First-principles data

## the gas-phase dissociative electron attachment e⁻ + Ta(NtBu)(NEtMe)3 → Ta(NtBu)(NEtMe)2 + NEtMe⁻
r2SCAN-D4//ωB97X-D3(BJ) results
remark: not checked against measurements
reaction threshold energy from thermochemistry at 0 K: 3.24 eV

## ion-pair production in the gas phase (e + WF3Cl → WF3⁺ + Cl⁻ + e)
ωB97M-V//ωB97X-D3(BJ) results
remark: not checked against measurements; a ground state's spin is unsure; spin-contaminated
reaction threshold energy from thermochemistry at 0 K: 8.68 eV

## the gas-phase dissociative electron attachment e⁻ + SiCl(OH) → SiCl + OH⁻
CCSD(T)//ωB97X-D3(BJ) results
remark: not checked against measurements
reaction threshold energy from thermochemistry at 0 K: 3.53 eV

## gas-phase dissociative electron attachment e⁻ + AlCl2(OSiMe3) → AlCl(OSiMe3)⁻ + Cl
ωB97M-V//ωB97X-D3(BJ) results
remark: not checked against measurements
reaction threshold energy from thermochemistry at 0 K: 2.95 eV

## the gas-phase dissociative electron attachment e⁻ + BHI → BI + H⁻
PBE0-D3(BJ)//ωB97X-D3(BJ) results
remark: not checked against measurements
reaction threshold energy from thermochemistry at 0 K: 2.48 eV

## gas-phase DI channel e⁻ + BO(OH) → 2e⁻ + B(OH)⁺ + O
ωB97M-V//ωB97X-D3(BJ) results
remark: not checked against measurements
reaction threshold energy from thermochemistry at 0 K: 17.36 eV

## reaction NbF5(AsH3)(g) + e⁻ → NbF4(AsH3)⁻(g, weakly bound fragment complex) + F(g)
r2SCAN-D4//ωB97X-D3(BJ) results
remark: not checked against measurements; a ground state's spin is unsure
reaction threshold energy from thermochemistry at 0 K: 4.37 eV

## ion-pair production in the gas phase (e + GaHF → GaF⁺ + H⁻ + e)
ωB97M-V//ωB97X-D3(BJ) results
remark: not checked against measurements
reaction threshold energy from thermochemistry at 0 K: 10.64 eV

## gas-phase dissociative electron attachment e⁻ + GeMe3(OSiH3) → GeMe2(OSiH3) + CH3⁻
ωB97M-V//ωB97X-D3(BJ) results
remark: not checked against measurements
reaction threshold energy from thermochemistry at 0 K: 3.39 eV

## dissociative electron capture by gaseous CFBr2I to give CFBrI⁻ and atomic bromine
r2SCAN-D4//ωB97X-D3(BJ) results
remark: not checked against measurements
reaction threshold energy from thermochemistry at 0 K: -0.05 eV

## the gas-phase dissociative electron attachment e⁻ + Zr(NMe2)3 → Zr(NMe2)2⁻ + NMe2
ωB97M-V//ωB97X-D3(BJ) results
remark: not checked against measurements
reaction threshold energy from thermochemistry at 0 K: 3.49 eV

## ion-pair production in the gas phase (e + NSi2H6 → SiH3NSiH2⁺ + H⁻ + e), parent molecule: disilylaminyl radical
PBE0-D3(BJ)//ωB97X-D3(BJ) results
remark: not checked against measurements
reaction threshold energy from thermochemistry at 0 K: 9.91 eV

## the gas-phase dissociative electron attachment e⁻ + SiF(OEt) → Si(OEt)⁻ + F
r2SCAN-D4//ωB97X-D3(BJ) results
remark: not checked against measurements
reaction threshold energy from thermochemistry at 0 K: 5.78 eV

## dissociative electron capture by gaseous CF4 to give CF3⁻ and atomic fluorine
B2GP-PLYP-D3(BJ)//ωB97X-D3(BJ) results
remark: not checked against measurements
reaction threshold energy from thermochemistry at 0 K: 3.77 eV

## the gas-phase dissociative ionization e⁻ + chd → C6H7⁺ (SMILES [CH]1C=CC=CC1) + H + 2 e⁻, parent molecule: 1,3-cyclohexadiene
ωB97M-V//ωB97X-D3(BJ) results
reaction threshold energy from thermochemistry at 0 K: 9.83 eV

## the gas-phase ion-pair formation e⁻ + SnCl2(py) → SnCl2⁻ + pyridine⁺ + e⁻, py: pyridine
PBE0-D3(BJ)//ωB97X-D3(BJ) results
remark: not checked against measurements
reaction threshold energy from thermochemistry at 0 K: 8.34 eV

## gas-phase EI fragmentation pathway CoCl(OH) + e⁻ → [CoCl]⁺ + OH + 2e⁻
PBE0-D3(BJ)//ωB97X-D3(BJ) results
remark: not checked against measurements
reaction threshold energy from thermochemistry at 0 K: 12.65 eV

## the gas-phase dissociative ionization e⁻ + TeH(OMe) → TeH⁺ + OCH3 + 2 e⁻
PBE0-D3(BJ)//ωB97X-D3(BJ) results
remark: not checked against measurements
reaction threshold energy from thermochemistry at 0 K: 10.92 eV

## gas-phase DI channel e⁻ + GaBr3(C2H4) → 2e⁻ + GaBr2(C2H4)⁺ + Br
ωB97M-V//ωB97X-D3(BJ) results
remark: not checked against measurements
reaction threshold energy from thermochemistry at 0 K: 10.38 eV

## gas-phase DI channel e⁻ + CHBrI → 2e⁻ + CHI⁺ + Br
ωB97M-V//ωB97X-D3(BJ) results
remark: not checked against measurements
reaction threshold energy from thermochemistry at 0 K: 11.63 eV

## gas-phase dissociative ionization e⁻ + WOCl4(NCMe) → WOCl4 + MeCN⁺ + 2 e⁻, NCMe: acetonitrile
ωB97M-V//ωB97X-D3(BJ) results
remark: not checked against measurements
reaction threshold energy from thermochemistry at 0 K: 12.57 eV

## reaction Ni(CO)(N2)(g) + e⁻ → Ni(CO)⁻(g) + N2⁺(g) + e⁻
B2GP-PLYP-D3(BJ)//ωB97X-D3(BJ) results
remark: not checked against measurements
reaction threshold energy from thermochemistry at 0 K: 16.17 eV

## gas-phase dissociative ionization e⁻ + InMe3(SMe2) → InMe3⁺ + Me2S + 2 e⁻
PBE0-D3(BJ)//ωB97X-D3(BJ) results
remark: not checked against measurements
reaction threshold energy from thermochemistry at 0 K: 8.47 eV

## ion-pair production in the gas phase (e + GeOI → GeO⁺ + I⁻ + e)
CCSD(T)//ωB97X-D3(BJ) results
remark: not checked against measurements
reaction threshold energy from thermochemistry at 0 K: 8.31 eV